DD-PBE0 on HSE06 geometries gives Ta on Hf's site next to interstitial O in HfZrO4 (Pc) (polar orthorhombic phase, Hf and Zr in alternate (001) planes, charge -2, spin 1/2, about C1 symmetry) a spin population summed over all Hf atoms of 0.04 electrons, a spin population summed over all O atoms of 0.25 electrons, a spin population summed over all Ta atoms of 0.67 electrons and a spin population summed over all Zr atoms of 0.04 electrons.
DD-PBE0 on HSE06 geometries predicts that a W dopant on a Hf site paired with a Sr dopant on a Hf site in m-hafnium dioxide (charge state -2, total spin 1, approximate point group C1) has a spin population summed over all Hf atoms of 0.08 electrons, a spin population summed over all O atoms of 0.45 electrons, a spin population summed over all Sr atoms of 0.00 electrons and a spin population summed over all W atoms of 1.47 electrons.